First-principles data

amorphous In-Ga oxide (In:Ga = 1:5), O atom (neighbours Ga at 1.84 Å (which has 4 O), Ga at 1.87 Å (5 O), In at 2.39 Å (6 O)), defect-free, quenched sample 2, 1 eV broadening, energy scale calibrated to ZnO's measured peak / r²SCAN with half a core hole (remark: not checked against measurements; a learned potential made the glass) / peak cross-section of the O K-edge absorption (1st of 2 peaks): 1.03 Mb / peak cross-section of the O K-edge absorption (2nd of 2 peaks): 1.28 Mb